DFT results

[r2SCAN] LiMgHgCd (space group F-43m): net magnetization = 0.0 μB/atom
[r2SCAN with spin-orbit coupling] vacancy-ordered double perovskite cesium hexachloroplatinate (space group Fm3̄m, no. 225): r²SCAN spin-splitting energy ΔE at the CBM = 0.000 meV, spin splitting at the top of the valence band with the r2SCAN meta-GGA = 0.000 meV, linear spin-splitting coefficient at the conduction band minimum (r2SCAN) = 0.00 eV Å, linear spin-splitting coefficient at the valence band maximum (r2SCAN) = 0.00 eV Å, valley splitting energy at the top of the valence band with the r2SCAN meta-GGA = 0.000 meV
[r2SCAN, averaged at 300 K] ZnNaKO₂ (space group C2/m, no. 12): ⟨mh*⟩ = 3.38 m₀
[r2SCAN] Lu2SiO4(CN2) (space group Pnma): net magnetization = 0.0 μB/atom
[PBEsol] Pa2Ir3Al9 (space group Cmcm): net magnetization = 0.1 μB/atom
[PBEsol] Sr₃Ra (space group Pm3̄m, no. 221): net magnetization = 0.0 μB/atom
[r2SCAN+rVV10] BiGeVO6 (space group P312): density = 6.73 g/cm^3, decomposition energy (negative if stable) = 88 meV per atom, atomization energy per atom = 5.18 eV atom⁻¹
[r2SCAN] WB₂O₆ (space group C2, no. 5): net magnetization = 0.0 μB/atom
[r2SCAN] potarite (PdHg) (space group P4/mmm): phonon-limited resistivity at 300 K along the most conductive direction (r2SCAN) = 2.98 μΩ-cm, maximum-to-minimum directional resistivity ratio from the r²SCAN functional = 1.85, resistivity due to phonon scattering at 77 K, calculated with Ziman's formula = 0.91 μΩ-cm, r2SCAN relative temperature coefficient of the electron-phonon resistivity, d(ln ρ)/dT, at 300 K = 0.343 % per K, r2SCAN Drude scattering time τ at 300 K = 25.4 fs, ħω_p (r²SCAN) = 6.70 eV
[r2SCAN] TlPb2Nb3O10 (space group Pmc21): ΔHf = -2.3 eV atom⁻¹
[r2SCAN] Cs2LiGaF6 (space group P-3m1): high-frequency relative permittivity = 2.18, lowest zone-centre optical mode frequency = 47 1/cm, maximum zone-center phonon frequency with LO-TO splitting = 574 1/cm, average polar-mode frequency ⟨ω⟩ = 69 1/cm
[HSE06+D3] ordered Ba₀.₅Sr₀.₅O (space group R3̄m, no. 166): theoretical smallest valence-to-conduction band separation at the same k-point = 3.92 eV, density = 5.81 g/cm^3, decomposition energy (negative if stable) = 21 meV per atom
[PBEsol] Co₂YSi₂ (space group I4/mmm, no. 139): ρ(300 K) = 14 μΩ-cm
[r2SCAN] RuScTe (space group F4̄3m, no. 216): ΔHf = -0.7 eV atom⁻¹
[PBE linear response, Monte Carlo] C15 Fe₂Sc, transition: Curie: Curie temperature from linear response = 686 K [measured: Fe2Sc (MgZn2 type, P63/mmc): Curie temperature 542 K (homogenised and quenched, 33.3 at.% Sc)]
[HSE06] anti-La2O3-type magnesium nitride: average volume per atom = 11 Å³/atom
[r2SCAN] ZnCdSi₂O₆ (space group C2/c, no. 15): density = 4.89 g/cm^3, decomposition energy (negative if stable) = 20 meV per atom, atomization energy per atom = 5.30 eV atom⁻¹
[HSE06, on the structure from r2SCAN, of the electrons alone, at long wavelengths] lead thiocyanate (Pb(SCN)₂) (space group P4̄m2, no. 115): birefringence Δn calculated with HSE06 = 0.695, refractive index n (HSE06) = 2.111
[time-dependent r2SCAN] ReWC (space group P3m1, no. 156): main EELS peak energy (TDDFT) = 27.8 eV
[r2SCAN] BaPbB₂O₆ (space group R3̄, no. 148): ΔHf = -2.3 eV atom⁻¹
[r2SCAN+rVV10] Ba3HBr5 (space group Amm2) (remark: without LO-TO splitting): top zone-centre optical mode = 686 1/cm
[r2SCAN] Pt₂K (space group Fd3̄m, no. 227): width of the hyperbolic energy window = 0.00 eV, C* = 4, lightness index L* = 86, a* (CIE 1976 L*a*b*) = -4, b* = 2, minimum plasma energy over polarizations = 5.10 eV
[r2SCAN+rVV10] GaAlCl4 (space group Pnna): theoretical band gap = 4.7 eV
[r2SCAN+rVV10] rubidium tin bromide (RbSnBr₃) (space group R3c, no. 161): static εr = 18